Computed values

Crystal  Symmetry  System  Functional  Remark  Surface energy σ [J m⁻²]
Hf3MoZn2  P-3m1  (01-11) surface  r2SCAN  -  2.21
Al3Cu12Si(112)  No. 123  -  r2SCAN  -  1.62
zinc silicon phosphide(100)  No. 115  -  r2SCAN  may be polar  1.02
CoFeZr(103)  No. 74  -  r2SCAN  -  2.31
MnAl2O4  Imma  (001) surface  r2SCAN  may be polar  1.61
AlBeTa4(101)  No. 124  -  r2SCAN  -  2.93
Al17O21N3  P1  (1-11) surface  r2SCAN  -  2.02
SnV2C MAX phase(10-12)  No. 194  -  r2SCAN  -  1.59